First-principles data

r²SCAN gives MnCoAs [P4/nmm] a heat of formation of -0.33 eV/atom. r2SCAN+rVV10 predicts that the potassium chromium bromide KCrBr3 [Cc] has a heat of formation of -1.38 eV/atom. GGA-PBE gives BaCeTi2O6 [P4/mmm] a heat of formation of -3.13 eV/atom. GGA-PBE gives W4Al intermetallic [R-3m] a heat of formation of 0.00 eV/atom. HSEsol gives K3Bi2(PO4)3 [P-3] a heat of formation of -2.17 eV/atom. GGA-PBE gives the europium gadolinium selenide EuGd2Se4 [I-42d] a heat of formation of -1.95 eV/atom. r²SCAN predicts that MnVN2 [C2/m] has a heat of formation of -0.86 eV/atom. r²SCAN predicts that MnZn intermetallic [Pmma] has a heat of formation of -0.12 eV/atom.